InLiO (P4/mmm), +0.8% biaxial strain in the (110) plane by DFT (LDA) => DOS within ~0.2 eV of EF 0.150 states/eV per atom, strain energy per atom 0.828 meV atom⁻¹, mean in-plane stress (negative in compression) 1.447 GPa
MgCdZn4S6 (R3m), (11-20)-plane biaxial strain: +1% by DFT (PBE) => theoretical minimum vertical band gap 1.729 eV